We ran ωB97X-D3(BJ) on the transition state of the gas-phase ligand exchange Cu(Me-amd) + Al(CH3)3 → Cu(CH3) + Al(Me-amd)(CH3)2 (singlet path, step 2 of 2; Me-amd: N,N'-dimethylacetamidinate) and found that its Al-N internuclear distance for the bond formed in going from reactants to products is 1.93 Å and its Mayer bond order of the Al–N bond formed in the reaction is 0.96.
When the product complex of the gas-phase ligand exchange Ta((CH3)3CN)(N(CH3)2)3 + AlH3 → TaH((CH3)3CN)(N(CH3)2)2 + AlH2(N(CH3)2) (total electron spin 0) is calculated with ωB97X-D3(BJ), the Al-N internuclear distance for the bond formed in going from reactants to products is 1.95 Å and the Mayer bond order of the Al–N bond formed in the reaction is 0.62.
We ran B3LYP-D4/C-PCM on the second transition state (TS2) in the mechanism by which H2SO4 cleaves the Al–N bond of Al(OH)2(H2O)-NHAl(OH)2(H2O) (a cluster representing AlN) in water (3 further explicit waters, etchant at 1 mol/L, its parts already together, a path on which the metal first binds the new group; at this point: Al-N breaks) and found that its interatomic distance r(Al-N) for the bond to the departing group is 3.234 Å and its imag. freq. (abs. value) is 65 cm⁻¹.
We ran ωB97X-D3(BJ) on the protolysis reaction Al(CH3)2Cl(g) + HN(CH3)2(g) → Al(N(CH3)2)(CH3)2(g) + HCl(g) and found that its interatomic distance R(Al-N) of the newly created bond in the first product is 1.78 Å, its Mayer bond index for the Al-N bond formed in the first product is 1.14, its Hirshfeld charge of Al in the first product is 0.57 e, its interatomic distance R(H-Cl) of the newly created bond in the second product is 1.28 Å and its Mayer bond order of the new H-Cl bond in the second product is 0.99.
We ran ωB97X-D3(BJ) on the transition state of the gas-phase ligand exchange Ru(Me-amd)2(CO)2 + Al(CH3)3 → Ru(Me-amd)(CH3)(CO)2 + Al(Me-amd)(CH3)2 (singlet path, step 2 of 2; Me-amd: N,N'-dimethylacetamidinate) and found that its Al-N internuclear distance for the bond formed in going from reactants to products is 1.91 Å and its Mayer bond order of the Al–N bond formed in the reaction is 0.92.
When the product complex of the gas-phase ligand exchange Nb(N(CH3)2)5 + AlH3 → NbH(N(CH3)2)4 + AlH2(N(CH3)2) (singlet) is calculated with ωB97X-D3(BJ), the Al-N internuclear distance for the bond formed in going from reactants to products is 1.91 Å and the Mayer bond order of the Al–N bond formed in the reaction is 0.70.
We ran ωB97X-D3(BJ) on the reactant complex of the gas-phase ligand exchange SiH3N(CH3)2 + Al(C2H5)3 → SiH3CH2CH3 + Al(N(CH3)2)(C2H5)2 (singlet) and found that its Al-N internuclear distance for the bond formed in going from reactants to products is 2.08 Å and its Mayer bond order of the Al–N bond formed in the reaction is 0.44.
We ran ωB97X-D3(BJ) on the product complex of the gas-phase ligand exchange Ru(Me-amd)2(CO)2 + Al(CH3)3 → Ru(Me-amd)(CH3)(CO)2 + Al(Me-amd)(CH3)2 (singlet; Me-amd: N,N'-dimethylacetamidinate) and found that its Al-N internuclear distance for the bond formed in going from reactants to products is 1.97 Å and its Mayer bond order of the Al–N bond formed in the reaction is 0.54.
When the first transition state in the aqueous cleavage of the Al-N bond of [Al(OH)3-NH2]⁻ (a cluster model of AlN in an alkali) by F⁻ (3 further explicit waters, etchant at 1 mol/L, a path on which the metal first binds the new group; at this point: Al-F forms) is calculated with B3LYP-D4/C-PCM (remark: continuum solvation is poor at so high a charge), the interatomic distance r(Al-N) for the bond to the departing group is 2.078 Å, the imag. freq. (abs. value) is 144 cm⁻¹, the interatomic distance r(Al-F) for the developing bond is 2.406 Å and the bond angle between the attacking and departing groups is 79 deg.
We ran ωB97X-D3(BJ) on the gas-phase ligand exchange AlCl3 + SiH3N(CH3)2 → Al(N(CH3)2)Cl2 + SiH3Cl and found that its interatomic distance R(Al-N) of the newly created bond in the first product is 1.75 Å, its Mayer bond index for the Al-N bond formed in the first product is 1.25, its Hirshfeld charge of Al in the first product is 0.55 e, its interatomic distance R(Si-Cl) of the newly created bond in the second product is 2.05 Å, its Mayer bond order of the new Si-Cl bond in the second product is 1.13 and its net charge on Si in the second product from Hirshfeld population analysis is 0.34 e.
We ran B3LYP-D4/C-PCM on the first transition state in the aqueous cleavage of the Al-N bond of [Al(OH)3-NH2]⁻ (a cluster model of AlN in an alkali) by HF2⁻ (3 further explicit waters, etchant at 1 mol/L, a path on which the metal first binds the new group; at this point: Al-F forms) (remark: continuum solvation is poor at so high a charge) and found that its interatomic distance r(Al-N) for the bond to the departing group is 1.975 Å, its imag. freq. (abs. value) is 113 cm⁻¹, its interatomic distance r(Al-F) for the developing bond is 2.747 Å and its bond angle between the attacking and departing groups is 169 deg.
We ran ωB97X-D3(BJ) on the transition state of the gas-phase ligand exchange SiH3N(CH3)2 + AlH3 → SiH4 + AlH2(N(CH3)2) (singlet path) and found that its Al···N separation in the nascent bond is 1.89 Å and its MBO(Al···N) for the bond being formed is 0.70.
We ran PBE0-D3(BJ) on gaseous Al(N(CH3)2)2F and found that its d(Al-N), central atom to ligand is 1.764 Å, its d(Al-F), central atom to ligand is 1.656 Å, its IAO atomic charge at the Al center is 1.39 e and its Bader atomic charge at the Al centre is 2.47 e.
We ran PBE0-D3(BJ) on gaseous Al(NEt2)3 and found that its r(Al-N) between the central atom and the ligand is 1.786 Å, its IAO atomic charge at the Al center is 1.12 e and its Bader partial charge on the Al centre is 2.43 e.
When the gas-phase ligand exchange Al(CH3CH(CH3)O)(CH3)2 + SiH3N(CH3)2 → Al(N(CH3)2)(CH3)2 + SiH3OCH(CH3)2 is calculated with ωB97X-D3(BJ), the interatomic distance R(Al-N) of the newly created bond in the first product is 1.78 Å, the Mayer bond index for the Al-N bond formed in the first product is 1.14, the Hirshfeld charge of Al in the first product is 0.57 e, the interatomic distance R(Si-O) of the newly created bond in the second product is 1.64 Å, the Mayer bond order of the new Si-O bond in the second product is 1.13 and the net charge on Si in the second product from Hirshfeld population analysis is 0.37 e.
When an intermediate of the gas-phase ligand exchange Al(N(CH3)2)3 + AlH3 → AlH(N(CH3)2)2 + AlH2(N(CH3)2) (in the singlet state, with the new bonds and those yet to be cleaved) is calculated with ωB97X-D3(BJ), the Al-N internuclear distance for the bond formed in going from reactants to products is 1.94 Å and the Mayer bond order of the Al–N bond formed in the reaction is 0.65.
We ran ωB97X-D3(BJ) on the gas-phase ligand exchange Al(N(CH3)2)3 + BH3 → AlH(N(CH3)2)2 + BH2N(CH3)2 and found that its Al–N interatomic distance for the bond that reacts in the first reactant is 1.78 Å, its BO_Mayer(Al–N) of the reacting bond in reactant 1 is 1.11, its net charge on the Al atom in reactant 1 by Hirshfeld partitioning is 0.58 e, its B–H interatomic distance for the bond undergoing reaction in the second reactant is 1.20 Å, its MBO(B–H) for the reacting bond in the second reactant is 0.98 and its Hirshfeld atomic charge q(B) in the second reactant is 0.18 e.
When the second intermediate in the aqueous cleavage of the Al-N bond of Al(OH)2(H2O)-NHAl(OH)2(H2O) (a cluster model of AlN) by two HF (3 further explicit waters, etchant at 1 mol/L, its parts already together, a path on which the metal first binds the new group; at this point: with the bond whole and a new group other than water on the metal) is calculated with B3LYP-D4/C-PCM, the interatomic distance r(Al-N) for the bond to the departing group is 2.015 Å.
When the first transition state in the aqueous cleavage of the Al-N bond of [Al(OH)3-NH2]⁻ (a cluster model of AlN in an alkali) by HCl (3 further explicit waters, etchant at 1 mol/L, its parts already together, a path on which the metal first binds the new group; at this point: Al-Cl forms) is calculated with B3LYP-D4/C-PCM, the interatomic distance r(Al-N) for the bond to the departing group is 1.953 Å, the imag. freq. (abs. value) is 32 cm⁻¹, the interatomic distance r(Al-Cl) for the developing bond is 3.347 Å and the bond angle between the attacking and departing groups is 164 deg.
We ran ωB97X-D3(BJ) on gaseous Al(NEt2)⁺ (doublet, cation of: (diethylamido)aluminium) and found that its interatomic distance d(Al-N) is 1.739 Å.
We ran B3LYP-D4/C-PCM on the second transition state in the aqueous cleavage of the Al-N bond of [Al(OH)3-NH2]⁻ (a cluster model of AlN in an alkali) by HF (3 further explicit waters, etchant at 1 mol/L, a path on which the metal first binds the new group; at this point: Al-N breaks) and found that its interatomic distance r(Al-N) for the bond to the departing group is 3.103 Å and its imag. freq. (abs. value) is 123 cm⁻¹.